First-principles data

Task: estimate the DFT (r2SCAN) result for a neutral missing strontium atom in Sr$_2$OsH$_6$ [Fm-3m, No. 225] (calculated in a cell of 72 atoms) (remark: doubtful).
Answer: maximum site-projected spin moment 0.239 μ_B

Task: estimate the DFT (PBEsol) result for a (010) film of SrLa5Ag6 (about 8 Å thick ({110} on the underlying cubic axes), with Au for the outermost Ag).
Answer: work function 2.94 eV

Task: estimate the hybrid DFT (HSE06) result for Mg$_4$Al$_7$Ge [C2, No. 5] (small pair separation) (remark: doubtful: it includes the strain energy of another functional's geometry).
Answer: pairwise interaction energy ΔE$_{int}$ (positive = repulsive) 0.050 eV

Q: What does DFT (r2SCAN) give for the (10-11) facet of SrZn$_2$ [P6/mmm, No. 191] (t$_{film}$ = 14.2 Å)?
A: The average nearest-neighbor distance ⟨d$_{NN}$⟩ is 2.799 Å, the extent of the slab's atomic coordinates along the surface normal is 11.92 Å and the minimum interatomic distance is 2.533 Å.

Q: What does DFT (PBEsol) give for the (100) facet of Ta$_2$PtPd$_4$ [C2/m, No. 12] (t$_{film}$ = 8.9 Å)?
A: The work function is 4.59 eV.

Task: estimate the hybrid DFT (HSE06) result for neutral rhodium on the magnesium site (next to 3 Ag, 4 Au, 6 Mg and 1 Rh) in Mg$_4$RhAu$_2$Ag [R-3m, No. 166] (calculated in a cell of 32 atoms).
Answer: density of states within about 0.4 eV of the Fermi energy 0.313 states/eV per atom

Task: estimate the TASK result for the (11-20) facet of NiAs-type magnesium telluride (t$_{film}$ = 10.5 Å).
Answer: ionisation energy 5.64 eV

Q: What does hybrid DFT (HSE06) give for neutral oxygen at an interstitial site in SnSi$_2$Ge$_3$ [Pm, No. 6] (24-site supercell, all Δμ = 0 relative to the elemental phases) (remark: doubtful: it includes the strain energy of another functional's geometry)?
A: The ΔE$_f$ is -2.26 eV.